Calculated properties

PBEsol (partly with r2SCAN force constants) + T-matrix and Boltzmann transport gives a La dopant on a Ga site (La$_\text{Ga}$) in α-Ga$_2$O$_3$ [R-3c] (neutral, La relaxed off the site, averaged over directions) (remark: the same calculation in r2SCAN missed its lab check; the change in the bonds probably reaches beyond the atoms calculated) a κ$_{ph}$ (T = 300 K, n$_{def}$ = 1 × 10¹⁷ cm⁻³) of 15.2 W m-1 K-1, a lattice thermal conductivity κ$_L$ (300 K, 1e18 defects/cm³) of 15.2 W m-1 K-1, a lattice thermal conductivity κ$_l$ (300 K, 1e19 defects/cm³) of 14.8 W m-1 K-1, a κ$_L$ at 300 K with 1 × 10²⁰ defects/cm³ of 12.6 W m-1 K-1 and a lattice thermal conductivity (LTC) with 1 × 10^21 defects/cm^3 at T = 300 K of 7.60 W m-1 K-1. HSE06 (partly with r2SCAN force constants) + T-matrix and Boltzmann transport gives Na on C's site in 3C-SiC [F-43m] (charge +2, 1 unpaired electron, Na relaxed off the site, no free-carrier scattering, 1e20 defects/cm³) (remark: the same calculation in r2SCAN missed its lab check on dopants that give free carriers; leaves out scattering by the defect's spin or reorientation; from a small supercell, whose images affect the defect strongly; rough, as an atom is too loosely held to be harmonic) a κ$_{lat}$ at 300 K with the defects modeled as pure mass disorder of 492 W m-1 K-1. PBEsol (partly with r2SCAN force constants) + T-matrix and Boltzmann transport predicts that interstitial N in bixbyite In2O3 [Ia-3] (charge +3, no free-carrier scattering, 1e20 defects/cm³) (remark: the same calculation in r2SCAN missed its lab check on dopants that give free carriers; the defect's scattering is probably a little low; rough, as an atom is too loosely held to be harmonic) has a phonon thermal conductivity k$_{ph}$ at 300 K for a Casimir length of 20 nm of 2.94 W m-1 K-1, a phonon thermal conductivity k$_{ph}$ at 300 K for a Casimir length of 100 nm of 4.38 W m-1 K-1 and a phonon thermal conductivity k$_{ph}$ at 300 K for a Casimir length of 1000 nm of 6.89 W m-1 K-1. r2SCAN + T-matrix and Boltzmann transport predicts that Ge on Zr's site in monoclinic ZrO2 [P21/c] (neutral, 1e20 defects/cm³, averaged over directions) (remark: this method missed its lab check; the host's anharmonic force constants fit less well than usual) has a phonon thermal conductivity k$_{ph}$ at 300 K for a Casimir length of 20 nm of 4.71 W m-1 K-1, a phonon thermal conductivity k$_{ph}$ at 300 K for a Casimir length of 100 nm of 6.74 W m-1 K-1 and a phonon thermal conductivity k$_{ph}$ at 300 K for a Casimir length of 1000 nm of 8.74 W m-1 K-1. HSE06 (partly with r2SCAN force constants) + T-matrix and Boltzmann transport gives a Ni dopant on a Ga site (Ni$_\text{Ga}$) in GaN (charge -1, 2 unpaired electrons, no free-carrier scattering, 1e20 defects/cm³, averaged over directions) (remark: the same calculation in r2SCAN missed its lab check on dopants that give free carriers; the defect's scattering is probably a little low; leaves out scattering by the defect's spin or reorientation; from a small supercell, whose images affect the defect strongly) a phonon thermal conductivity at 300 K with defect-induced force-constant changes but no mass difference of 123 W m-1 K-1. PBEsol (partly with r2SCAN force constants) + T-matrix and Boltzmann transport predicts that a P interstitial defect (P$_\text{i}$) in corundum (Al$_2$O$_3$) (charge -1, no free-carrier scattering, 1e20 defects/cm³) (remark: the same calculation in r2SCAN missed its lab check on dopants that give free carriers; the defect's scattering is probably a little low) has a phonon thermal conductivity normal to the c-axis at 300 K of 23.2 W m-1 K-1 and a phonon thermal conductivity parallel to the c-axis at T = 300 K of 23.4 W m-1 K-1. PBEsol (partly with r2SCAN force constants) + T-matrix and Boltzmann transport gives a Fe interstitial defect (Fe$_\text{i}$) in diamond (C) (charge +2, no free-carrier scattering) (remark: the same calculation in r2SCAN missed its lab check on dopants that give free carriers; rough, as it's largely extrapolated to long waves; from a small supercell, whose images affect the defect strongly) a lattice thermal conductivity (LTC) with 1 × 10^21 defects/cm^3 at T = 300 K of 101 W m-1 K-1. HSE06 (partly with r2SCAN force constants) + T-matrix and Boltzmann transport predicts that a Ga dopant on a Be site (Ga$_\text{Be}$) in wurtzite BeO [P6$_3$mc] (charge -1, no free-carrier scattering, 1e20 defects/cm³) (remark: the same calculation in r2SCAN missed its lab check on dopants that give free carriers; the defect's scattering is probably a little low) has a phonon thermal conductivity normal to the c-axis at 300 K of 112 W m-1 K-1 and a phonon thermal conductivity parallel to the c-axis at T = 300 K of 121 W m-1 K-1. HSE06 (partly with r2SCAN force constants) + T-matrix and Boltzmann transport gives an Ag dopant on a Zn site (Ag$_\text{Zn}$) in ZnO (charge -1, no free-carrier scattering, 1e20 defects/cm³) (remark: the same calculation in r2SCAN missed its lab check on dopants that give free carriers; the defect's scattering is probably a little low) a phonon thermal conductivity normal to the c-axis at 300 K of 30.1 W m-1 K-1 and a phonon thermal conductivity parallel to the c-axis at T = 300 K of 31.5 W m-1 K-1. r2SCAN + T-matrix and Boltzmann transport gives Ti on Al's site in wurtzite AlN [P63mc] (charge -1, 2 unpaired electrons, no free-carrier scattering, 1e20 defects/cm³, averaged over directions) (remark: this method missed its lab check on dopants that give free carriers; leaves out scattering by the defect's spin or reorientation) a κ$_{lat}$ at 300 K with the defects modeled as pure mass disorder of 259 W m-1 K-1. HSE06 (partly with r2SCAN force constants) + T-matrix and Boltzmann transport predicts that a F dopant on a Te site (F$_\text{Te}$) in ZnTe (charge +1, F relaxed off the site, no free-carrier scattering, 1e20 defects/cm³) (remark: the same calculation in r2SCAN missed its lab check on dopants that give free carriers; the defect's scattering is probably a little low) has a phonon thermal conductivity k$_{ph}$ at 300 K for a Casimir length of 20 nm of 2.00 W m-1 K-1, a phonon thermal conductivity k$_{ph}$ at 300 K for a Casimir length of 100 nm of 3.31 W m-1 K-1 and a phonon thermal conductivity k$_{ph}$ at 300 K for a Casimir length of 1000 nm of 5.17 W m-1 K-1. PBEsol (partly with r2SCAN force constants) + T-matrix and Boltzmann transport gives a Cu interstitial defect (Cu$_\text{i}$) in m-HfO$_2$ (charge +1, no free-carrier scattering, 1e20 defects/cm³, averaged over directions) (remark: the same calculation in r2SCAN missed its lab check on dopants that give free carriers; the defect's scattering is probably a little low; the host's anharmonic force constants fit less well than usual) a lattice thermal conductivity at 300 K with defect scattering from force-constant changes only (defect mass neglected) of 11.7 W m-1 K-1. PBEsol (partly with r2SCAN force constants) + T-matrix and Boltzmann transport gives a Cu interstitial defect (Cu$_\text{i}$) in MgO (charge +2, 1 unpaired electron, no free-carrier scattering, 1e20 defects/cm³) (remark: the same calculation in r2SCAN missed its lab check on dopants that give free carriers; the defect's scattering is probably a little low; leaves out scattering by the defect's spin or reorientation; may not be converged in the phonon mesh; rough, as an atom is too loosely held to be harmonic; sensitive to a small gap between the defect's levels) a phonon thermal conductivity k$_{ph}$ at 300 K for a Casimir length of 20 nm of 14.1 W m-1 K-1, a phonon thermal conductivity k$_{ph}$ at 300 K for a Casimir length of 100 nm of 20.1 W m-1 K-1 and a phonon thermal conductivity k$_{ph}$ at 300 K for a Casimir length of 1000 nm of 24.5 W m-1 K-1. r2SCAN + T-matrix and Boltzmann transport predicts that a Be dopant on a Ga site (Be$_\text{Ga}$) in ZnInGaO$_4$ [R3m] (ordered model, charge +1, no free-carrier scattering, 1e20 defects/cm³) (remark: this method missed its lab check on dopants that give free carriers; the defect's scattering is probably a little low; the real, disordered material conducts heat much less well) has a phonon thermal conductivity normal to the c-axis at 300 K of 19.9 W m-1 K-1 and a phonon thermal conductivity parallel to the c-axis at T = 300 K of 14.0 W m-1 K-1. PBEsol (partly with r2SCAN force constants) + T-matrix and Boltzmann transport gives a Cl interstitial defect (Cl$_\text{i}$) in cubic BAs [F-43m] (charge +1, no free-carrier scattering, 1e20 defects/cm³) (remark: the same calculation in r2SCAN missed its lab check on dopants that give free carriers; from a small supercell, whose images affect the defect strongly; rough, as an atom is too loosely held to be harmonic) a phonon thermal conductivity k$_{ph}$ at 300 K for a Casimir length of 20 nm of 17.5 W m-1 K-1, a phonon thermal conductivity k$_{ph}$ at 300 K for a Casimir length of 100 nm of 44.1 W m-1 K-1 and a phonon thermal conductivity k$_{ph}$ at 300 K for a Casimir length of 1000 nm of 84.3 W m-1 K-1. HSE06 (partly with r2SCAN force constants) + T-matrix and Boltzmann transport gives a P interstitial defect (P$_\text{i}$) in Ge (charge -1, no free-carrier scattering) (remark: the same calculation in r2SCAN missed its lab check on dopants that give free carriers; rough, as its electronic state depends on the k-points; rough, as an atom is too loosely held to be harmonic) a κ$_{ph}$ (T = 300 K, n$_{def}$ = 1 × 10¹⁷ cm⁻³) of 66.4 W m-1 K-1, a lattice thermal conductivity κ$_L$ (300 K, 1e18 defects/cm³) of 65.4 W m-1 K-1, a lattice thermal conductivity κ$_l$ (300 K, 1e19 defects/cm³) of 58.7 W m-1 K-1, a κ$_L$ at 300 K with 1 × 10²⁰ defects/cm³ of 38.8 W m-1 K-1 and a lattice thermal conductivity (LTC) with 1 × 10^21 defects/cm^3 at T = 300 K of 16.6 W m-1 K-1.